GGA-PBEsol gives a neutral H monovacancy (site 2 of 2) in KGeH3 in Pmn21 (40-atom supercell, elemental reference states) a defect formation energy of 0.98 eV.
r²SCAN predicts that a neutral B monovacancy (site 1 of 2) in InB4Sb5 in Cm (30-atom supercell, elemental reference states) (remark: doubtful: it includes the strain energy of another functional's geometry) has a defect formation energy of -0.56 eV.
HSE gives a neutral C monovacancy in Si4CGe3 in P-4m2 (64-atom supercell, elemental reference states) (remark: doubtful: it includes the strain energy of another functional's geometry) a defect formation energy of 0.41 eV.
PET-OMAD-S (machine-learned potential) predicts that a neutral C vacancy (site 1 of 4) in Ge7SiC4 in P3m1 (36-atom cell, from the pure elements) has a defect formation energy of -2.68 eV.